HSE06 gives Co7Au in Fm-3m a calculated band gap of 0.00 eV.